Computed values

| Formula | Space group | Case | Theory | Remark | Result |
|---|---|---|---|---|---|
| YLuAl₂O₆ | P3̄m1, trigonal | -0.8% equibiaxial strain in (0001) | PW91 | - | calculated smallest direct gap 3.926 eV |
| delafossite CuRhO2 | R-3m | +1.6% uniaxial strain along [1-100], other dimensions held | GGA-PBEsol | doubtful | hole mass (harmonic mean over directions) 1.877 m_e |